DFT results

Within DFT (r2SCAN), W2CuHoO8 in P2/c is found to have an elastic stiffness constant C46 of 13.5 GPa.
Within r2SCAN+U, VAl2La3O9 in C2/m is found to have an elastic stiffness constant C44 of 114 GPa, an elastic stiffness constant C55 of 122 GPa, an elastic stiffness constant C66 of 109 GPa, an elastic stiffness constant C15 of 6.7 GPa, an elastic stiffness constant C25 of -10.6 GPa and an elastic stiffness constant C35 of 9.6 GPa.
PbCdLi2 in F-43m was studied in DFT (r2SCAN), where its elastic stiffness constant C11 equals 42.7 GPa, its elastic stiffness constant C12 equals 33.3 GPa and its elastic stiffness constant C44 equals 34.8 GPa.
Ti2ZrScN4 in P2/m was studied in DFT (r2SCAN), where its elastic stiffness constant C44 equals 189 GPa, its elastic stiffness constant C55 equals 193 GPa, its elastic stiffness constant C66 equals 181 GPa, its elastic stiffness constant C15 equals -18.6 GPa, its elastic stiffness constant C25 equals 20.0 GPa and its elastic stiffness constant C35 equals 2.6 GPa.
Within r2SCAN+rVV10, CdHg3S4 in Pmn21 is found to have an elastic stiffness constant C44 of 11.7 GPa, an elastic stiffness constant C55 of 11.7 GPa and an elastic stiffness constant C66 of 12.9 GPa.
Within r2SCAN+U, V2O3F3 in P1 is found to have an elastic stiffness constant C24 of 19.3 GPa, an elastic stiffness constant C25 of -3.1 GPa, an elastic stiffness constant C26 of 2.2 GPa, an elastic stiffness constant C34 of -5.8 GPa, an elastic stiffness constant C35 of -4.3 GPa and an elastic stiffness constant C36 of -3.7 GPa.
Within r2SCAN+U, FeV5O12 in P1 is found to have an elastic stiffness constant C24 of 3.7 GPa, an elastic stiffness constant C25 of -5.3 GPa, an elastic stiffness constant C26 of 12.9 GPa, an elastic stiffness constant C34 of 6.5 GPa, an elastic stiffness constant C35 of 10.8 GPa and an elastic stiffness constant C36 of -4.9 GPa.
Within DFT (r2SCAN), Ga3RuDy in Pm-3m is found to have an elastic stiffness constant C11 of 185 GPa, an elastic stiffness constant C12 of 92.1 GPa and an elastic stiffness constant C44 of 84.5 GPa.